Simulation summary

With r2SCAN, we obtain for an O atom (bonded to 2 In and 1 Ga; 2.54 Å from the defect) at interstitial H (charge +1; as a hydroxyl; nearest metals In at 2.6 Å, In at 2.7 Å, Ga at 3.0 Å, Ga at 3.0 Å and Zn at 3.4 Å) in amorphous-phase InGaZnO₄ (remark: such values missed their lab check; a learned potential made the glass) a NQCC C_Q for ¹⁷O of 4.32 MHz and an asymmetry parameter of the nuclear quadrupole interaction of 0.58.
With LAK on r2SCAN geometries, we obtain for an O atom (bonded to 1 In and 3 Zn; 2.76 Å from the defect) at an O vacancy (charge +2; the missing O was bonded to 1 In, 1 Ga and 2 Zn; nearest metals Zn at 2.0 Å, Zn at 2.3 Å, In at 2.6 Å, Ga at 2.9 Å and Ga at 3.2 Å) in amorphous phase of In-Ga-Zn-O with 5:1:3 cation stoichiometry (remark: such values missed their lab check; a learned potential made the glass; includes a lasting rearrangement of the glass) a NQCC C_Q for ¹⁷O of -2.63 MHz.
With r2SCAN, we obtain for an O atom (bonded to 2 In and 1 Ga; 2.67 Å from the defect) at interstitial H (charge -1; as H on metal; nearest metals Ga at 1.6 Å, Zn at 2.0 Å, In at 2.7 Å, Zn at 3.0 Å and Zn at 3.3 Å) in amorphous phase of In-Ga-Zn-O with 4:2:3 cation stoichiometry (remark: such values missed their lab check; a learned potential made the glass; usually not the lowest form at this charge) a NQCC C_Q for ¹⁷O of 5.22 MHz and an asymmetry parameter of the nuclear quadrupole interaction of 0.27.
With LAK on r2SCAN geometries, we obtain for an O atom (bonded to 1 Ga and 2 Zn at 1.84 to 1.89 Å) in amorphous phase of In-Ga-Zn-O with 1:3:6 cation stoichiometry (defect-free, quenched sample 3) (remark: such values missed their lab check; a learned potential made the glass) a NQCC C_Q for ¹⁷O of 5.22 MHz.